Simulation summary

compound  space group  case  theory  remark  result
corundum-type Mg4Ta2O9  P-3c1  -1.5% biaxial strain in the (0001) plane  r²SCAN  -  calculated band-gap energy 4.93 eV
SnSi5C6  P-4m2  -  GGA-PBEsol  -  θD^el 915.7 K
Ni5TlP  P4/mmm  -  PBEsol+DMFT  -  largest lasting magnetic moment of any d shell in the paramagnetic regime 0.058 μ_B; max. d-shell μ_inst 0.986 μ_B; mass enhancement m*/m 1.398
Mn2CoSi  F-43m  -  GGA-PBEsol  doubtful: the cell is unstable against strain in DFT  vL (polycrystal) 7.143 km s⁻¹; transverse elastic wave velocity in the polycrystal 3.765 km s⁻¹; θD^el 569.2 K
KLaHf2O6  Amm2  relaxed from orthorhombic Amm2  r²SCAN  -  average volume per atom 13.7 Å^3/atom
Na2PbI4  Cmmm  -  HSE  -  calculated band-gap energy 3.61 eV
YCuF6  R-3m  -  PBEsol+SOC  -  net spin moment 0.25 μB/atom
VAu  Pm-3m  -  GGA-PBEsol  -  formation enthalpy 0.16 eV per atom
LaY2B6  R-3m  +1% biaxial strain in the (0001) plane  GGA-PBEsol  -  D(E) averaged from about 0.2 eV below to about 0.2 eV above EF 0.432 states/eV per atom; ΔE vs. the undeformed cell 1.826 meV atom⁻¹; mean biaxial stress (tension positive) 2.356 GPa
Ag2GeS3  Cc  -  r²SCAN  -  directionally averaged hole effective mass (harmonic mean) 0.501 m₀
Hf4GaGeC2  P-6m2  -  r²SCAN  -  single-crystal elastic constant C33 284.0 GPa; single-crystal elastic constant C44 113.1 GPa; ν (Hill average) 0.218; vL (polycrystal) 5.161 km s⁻¹; transverse elastic wave velocity in the polycrystal 3.099 km s⁻¹; θD^el 405.0 K
LiSb3O4Br2  Amm2  -  HSE  -  calculated Eg (direct) 3.470 eV; shear modulus (VRH average) 27.69 GPa; Young's modulus E in the Hill approximation 69.29 GPa; ν (Hill average) 0.251; vL (polycrystal) 3.850 km s⁻¹; transverse elastic wave velocity in the polycrystal 2.219 km s⁻¹